Computed values

## IrSr₂Ge in Amm2, No. 38
MACE-MPA-0 (machine-learned potential) results
remark: without LO-TO splitting
top zone-centre optical mode: 206 1/cm

## Cu₄Pt₅W in P4/mmm, No. 123
PET-OMat-S (machine-learned potential) results
remark: without LO-TO splitting
top zone-centre optical mode: 220 1/cm

## Zn₂Ta₃N in P4₁32, No. 213
SevenNet-0 (machine-learned potential) results
remark: without LO-TO splitting
top zone-centre optical mode: 528 1/cm

## Al₂PAs in I-42d, No. 122
DFT (PBEsol) results
remark: without LO-TO splitting
top zone-centre optical mode: 423 1/cm

## NiFe₃Mn in I4mm, No. 107
MEAM (force field) results
remark: without LO-TO splitting
top zone-centre optical mode: 259 1/cm

## Ru₅Zr₄Y in P4/mmm, No. 123
MACE-MPA-0 (machine-learned potential) results
remark: without LO-TO splitting
top zone-centre optical mode: 245 1/cm

## Ni₃RuY₄ in P4/mmm, No. 123
PET-OMat-S (machine-learned potential) results
remark: without LO-TO splitting
top zone-centre optical mode: 195 1/cm

## BaLi₄As₂ in R-3m, No. 166
DFT (PBEsol) results
remark: without LO-TO splitting
top zone-centre optical mode: 406 1/cm

## SnZrSr₂O₆ in P2₁/c, No. 14
SevenNet-l3i5+D3(BJ) (machine-learned potential) results
remark: without LO-TO splitting
top zone-centre optical mode: 758 1/cm

## Ni₅Pt₂ in C2/m, No. 12
MEAM (force field) results
remark: without LO-TO splitting
top zone-centre optical mode: 250 1/cm

## AuKCl₂ in P6₃/mmc, No. 194
DFT (PBEsol) results
remark: without LO-TO splitting
top zone-centre optical mode: 364 1/cm

## CaCs₂ClI₃ in Immm, No. 71
SevenNet-l3i5 (machine-learned potential) results
remark: without LO-TO splitting
top zone-centre optical mode: 230 1/cm

## Ti4CuGaN2 in P-6m2
DFT (PBEsol) results
remark: without LO-TO splitting
top zone-centre optical mode: 614 1/cm

## Rh2InSn in I4/mmm
MACE-MPA-0 (machine-learned potential) results
remark: doubtful: it relaxed to a cell whose proportions differ from the given one's by over 8%; without LO-TO splitting
top zone-centre optical mode: 148 1/cm

## Mn3Sb2 in R-3m
SevenNet-l3i5 (machine-learned potential) results
remark: without LO-TO splitting
top zone-centre optical mode: 344 1/cm

## RhMoZr₆ in I4/mmm, No. 139
DFT (PBEsol) results
remark: without LO-TO splitting
top zone-centre optical mode: 205 1/cm

## Cd3Zn2SeTe4 in Imm2
DFT (PBEsol) results
remark: without LO-TO splitting
top zone-centre optical mode: 191 1/cm

## Co₂BaB₂ in I4/mmm, No. 139
DFT (PBEsol) results
remark: without LO-TO splitting
top zone-centre optical mode: 623 1/cm

## Y₂LaMg₅ in I4/mmm, No. 139
DFT (PBEsol) results
remark: without LO-TO splitting
top zone-centre optical mode: 228 1/cm

## Sn₃Zr₂S₇Se₃ in Cm, No. 8
rVV10 results
remark: without LO-TO splitting
top zone-centre optical mode: 308 1/cm

## SrRa₂Po₃ in P-3m1, No. 164
PET-MAD-S 1.6 (machine-learned potential) results
remark: without LO-TO splitting
top zone-centre optical mode: 134 1/cm

## PdCo₄Mn in P2/m, No. 10
SevenNet-l3i5 (machine-learned potential) results
remark: without LO-TO splitting
top zone-centre optical mode: 302 1/cm

## Cu₃NiSc₄ in P4/mmm, No. 123
PET-OMat-S (machine-learned potential) results
remark: without LO-TO splitting
top zone-centre optical mode: 243 1/cm

## SnGaBaSb₃ in P2₁/m, No. 11
DFT (PBEsol) results
remark: without LO-TO splitting
top zone-centre optical mode: 186 1/cm

## MoHfN₂ in P-6m2, No. 187
DFT (PBEsol) results
remark: without LO-TO splitting
top zone-centre optical mode: 551 1/cm

## CaSr₄Te₅ in I4/mmm, No. 139
MACE-MPA-0 (machine-learned potential) results
remark: without LO-TO splitting
top zone-centre optical mode: 157 1/cm

## CdNa₂STe in P3m1, No. 156
DFT (PBEsol) results
remark: without LO-TO splitting
top zone-centre optical mode: 252 1/cm

## InCoTiHf in P4mm, No. 99
DFT (PBEsol) results
remark: without LO-TO splitting
top zone-centre optical mode: 210 1/cm

## ZrPdNiSn in F-43m
DFT (PBEsol) results
remark: without LO-TO splitting
top zone-centre optical mode: 175 1/cm

## Pb2Sn2SSe3 in P4mm
PET-OMat-S (machine-learned potential) results
remark: without LO-TO splitting
top zone-centre optical mode: 180 1/cm

## Mn₃LaGe₂ in P6₃/mmc, No. 194
PET-OMat-S (machine-learned potential) results
remark: without LO-TO splitting
top zone-centre optical mode: 256 1/cm

## Al₂ZnLa₄ in R-3m, No. 166
PET-OMAD-S (machine-learned potential) results
remark: without LO-TO splitting
top zone-centre optical mode: 241 1/cm